Calculated properties

Task: estimate the HISS result for the (010) monoclinic CeCoC<sub>2</sub> surface [#9] (13.0 Å thick layer).
Answer: calculated E<sub>g</sub> 0.00 eV